Computed values

We ran PBEsol on HSE06 geometries on Fe on Y's site in cubic Y2O3 (space group Ia-3) (charge -2, spin 3/2, on the Y site with 6 O at a mean 2.28 Å, about C1 symmetry, nucleus: Y with 6 O at 2.23 to 2.35 Å, 3.27 Å from the atom with the most spin) (remark: hardly checked against measurements for such a metal; the isotropic part lacks core polarization) and found that its isotropic ⁸⁹Y hyperfine coupling a is 4.70 MHz and its axial ⁸⁹Y hyperfine coupling b (A∥ = a + 2b) is 0.18 MHz.